Simulation summary

Crystal	Symmetry	Theory	Volume per atom [Å³/atom]
In3GaAlP2As3	Cm	DFT-PBEsol	25